First-principles data

monoclinic (P21/c) HfO2 with Nd on 18.8% of the cation sites and compensating vacancies on 4.69% of the O sites (stress-free, one quasi-random Hf26Nd6O61 cell) was studied in r2SCAN meta-GGA (remark: not checked against measurements), where its ε_∞ (mean) equals 4.43.
Within LAK on r2SCAN geometries, cubic SiC (3C, F-43m) with 6.25% of the carbon atoms replaced by boron (3.0×10²¹ cm⁻³) (neutral dopants arranged periodically, fixed undoped r2SCAN cell, without spin-orbit interaction) (remark: not checked against measurements; the Fermi level is uncertain) is found to have a valence band maximum relative to the Fermi level of 0.195 eV and a Fermi level position below the conduction band minimum of 1.982 eV.
Within HSE06 on r2SCAN geometries, a Ga atom (bonded to 4 O; to 5 O without the defect; 2.52 Å from the defect) at interstitial H (charge +1; as a hydroxyl; nearest metals Ga at 2.5 Å, In at 2.7 Å, Ga at 2.8 Å, Zn at 2.8 Å and In at 2.9 Å) in amorphous In-Ga-Zn oxide (In:Ga:Zn = 2:2:1) (remark: such values missed their lab check; a learned potential made the glass) is found to have a C_Q (e²qQ/h) of ⁷¹Ga of 16.6 MHz.
The reaction Si-CH3 + HF → Si-F + CH4 of one molecule with one Si-CH3 bond in amorphous carbon-doped silicon oxide (SiCOH) with a methyl/Si molar ratio of one third (represented by Si30C10O55H30) (representative scissile bond of 1.84 Å, attacked Si center bearing 3 O and 1 C, departing C bearing 3 H and 1 Si, angled 111°, 111° and 111° from that bond) was studied in rev-vdW-DF2 on r2SCAN+rVV10 geometries (remark: not checked against measurements; the glass is a bond-switching model), where its energy of the molecular precursor state relative to the gas-phase molecule plus the empty glass equals -0.52 eV.